Computed values

Crystal & Case & Functional & Remark & Result \\
\hline
diamond (carbon) & pair made of a Ge substitutional and a C interstitial (Ge_C–Cᵢ), charge +1, spin 1/2, about C1 symmetry & PBEsol on HSE06 geometries & - & net spin on all the C atoms 0.99 electrons; net spin on all the Ge atoms 0.01 electrons \\
4H-silicon carbide & pair made of Mg substituting for Si and Mg substituting for Si (MgSi–MgSi), 4H polytype, charge +1, spin 5/2, on the hexagonal site of Si and the quasi-cubic site of Si, about Cs symmetry & PBEsol on HSE06 geometries & not a gapped ground state in this method & net spin on all the C atoms 4.42 electrons; net spin on all the Mg atoms 0.24 electrons; net spin on all the Si atoms 0.34 electrons \\